Q: What does LAK on r2SCAN geometries give for a Zn atom (bonded to 4 O at 1.93 to 2.11 Å) in amorphous In-Zn mixed oxide with a molar In-to-Zn ratio of 1:5 (defect-free, quenched sample 5) (remark: such values missed their lab check; a learned potential made the glass)?
A: The ⁶⁷Zn quadrupolar coupling constant C_Q is 21.9 MHz.

Q: What does PBEsol ΔSCF on r2SCAN+rVV10 geometries give for a B atom (bonded to 3 F, and to O of the surface) of intact adsorbed BF3 on bare monoclinic ZrO2(-111) (coverage 0.75 per nm²) (remark: its lab check passed, but had no case like this)?
A: The B 1s binding energy (referenced to the vacuum level of the adsorbate-free surface, calibrated to one measured line) is 198.89 eV.

Task: estimate the transition-state theory with Eckart tunneling on ωB97M-V//ωB97X-D3(BJ) result for the protonolysis reaction GeH2(OCH3)2(g) + CH3OH(g) → GeH(OCH3)3(g) + H2(g) (remark: this method missed its lab check on rates).
Answer: log10 of the bimolecular rate constant in cm³/(molecule·s) at 100 °C (high-pressure limit) -33.6, log10 of the bimolecular rate constant in cm³/(molecule·s) at 200 °C (high-pressure limit) -29.7, log10 of the bimolecular rate constant in cm³/(molecule·s) at 300 °C (high-pressure limit) -27.1 and log10 of the bimolecular rate constant in cm³/(molecule·s) at 400 °C (high-pressure limit) -25.2

Task: estimate the transition-state theory with Eckart tunneling on CCSD(T)//ωB97X-D3(BJ) result for the gas-phase formation of SiCl3SiF3 and HF from SiF4 and SiHCl3 by silylation (remark: not checked against measurements).
Answer: log10 of the bimolecular rate constant in cm³/(molecule·s) at 100 °C (high-pressure limit) -60.2, log10 of the bimolecular rate constant in cm³/(molecule·s) at 200 °C (high-pressure limit) -50.5, log10 of the bimolecular rate constant in cm³/(molecule·s) at 300 °C (high-pressure limit) -44.1 and log10 of the bimolecular rate constant in cm³/(molecule·s) at 400 °C (high-pressure limit) -39.6

Task: estimate the ωB97X-D3(BJ) result for the product complex of the gas-phase abstraction Ni(tmeda)Cl2 + F → Ni(CH3N(CH3)CH2CHN(CH3)CH3)Cl2 + HF (doublet; tmeda: tetramethylethylenediamine) (remark: spin-contaminated).
Answer: C–H distance (bond broken in the reaction) 3.14 Å, C-H MBO (bond broken on reaction) 0.00, d(F–H) for the bond formed by the reaction 0.96 Å and Mayer bond index of the F-H bond that the reaction creates 0.84

Q: What does r2SCAN+rVV10 give for the reaction O-H* + TiCl4 → O-TiCl3* + HCl (first ligand exchange) on hydroxylated MgO(111), 13.1 bridging OH/nm² (0.91 nm² cell) (remark: not checked against measurements)?
A: The binding energy before reaction (negative if bound) is -1.38 eV, the ΔE_rxn from the separated reactants to the separated products is -1.61 eV, the reaction energy from separated reactants to adsorbed products, before desorption is -2.07 eV and the energy of desorption of the gaseous product is 0.46 eV.

Task: estimate the r2SCAN+rVV10 result for the etch step *CoF + *F → CoF2(g) (the Co is an adatom, and takes F from the terrace) on Co(0001) with 1.2 F per nm² on its terrace (0.84 nm² cell) (remark: the initial surface has a lower form; the open-shell product is less sure).
Answer: ZPE correction to the reaction energy toward the non-interacting products -0.01 eV

Q: What does DD-r2SCAN + one-dimensional multiphonon theory with HSE06 coupling give for Al on Si's site next to a vacancy of C in 4H-SiC in P63mc (on the hexagonal site of C and the quasi-cubic site of Si, net spin 0 μB at charge +1 and 1 μB at charge 0, in a metastable form at charge +1) (remark: from an extrapolated curve; other routes probably dominate; such values missed their lab check badly, and real capture can be far faster)?
A: The σ_n (direct multiphonon, 300 K, q = +1) is 9.7e-18 cm².

Q: What does HISS give for an Ir substitutional on Ti in rutile (TiO2) (net spin 2 μB at charge +1 and 1 μB at charge 0) (remark: depends on the cell's size; such values missed their lab check)?
A: The Franck–Condon shift d_FC in charge state +1, from the geometry of charge state 0 is 0.81 eV, the electron–phonon coupling strength (Huang–Rhys factor) in charge state +1, from the geometry of charge state 0 is 12, the effective phonon energy ħΩ in charge state +1, along the +1/0 configuration coordinate is 60 meV, the Franck–Condon shift d_FC in charge state 0, from the geometry of charge state +1 is 0.79 eV, the electron–phonon coupling strength (Huang–Rhys factor) in charge state 0, from the geometry of charge state +1 is 12 and the effective phonon energy ħΩ in charge state 0, along the +1/0 configuration coordinate is 59 meV.

Q: What does r2SCAN+rVV10 give for the reaction O(g) → O(surface) on H-capped Ge(111) (H:Ge = 1:1 in the top layer) carrying 0.8 adsorbed O per nm² (1.25 nm² cell) (remark: this method missed its lab check on metals)?
A: The mean ΔE_rxn from zero up to this coverage is -5.36 eV.

Task: estimate the harmonic transition-state theory on RPBE//rev-vdW-DF2 result for detachment of C6H6 from surface-bound Mo(C6H6), with both C6H6 and Mo staying adsorbed, on Mo(110) (remark: an adsorbate's ring lies on the surface, and has nearly left its metal).
Answer: log₁₀ of the forward rate constant k_f (s⁻¹) at 200 °C 9.5, log₁₀ of the forward rate constant k_f (s⁻¹) at 300 °C 10.1 and log₁₀ of the forward rate constant k_f (s⁻¹) at 400 °C 10.6

Q: What does HSE06 give for Mo on Al's site near the interface of amorphous Al2O3 on amorphous InGa3Zn2O8 (0.0 Å into the amorphous InGa3Zn2O8 from interface 1, at a site bonded to 5 O) (remark: one site in one model; the glass itself may hold the carrier)?
A: The +2/+1 trap level above the valence band edge of amorphous InGa3Zn2O8 is 2.46 eV, the (+2/+1) charge transition level below the CBM of amorphous InGa3Zn2O8 is 0.40 eV, the +2/+1 trap level above the valence band edge of amorphous Al2O3 is 2.20 eV and the (+2/+1) charge transition level below the CBM of amorphous Al2O3 is 3.24 eV.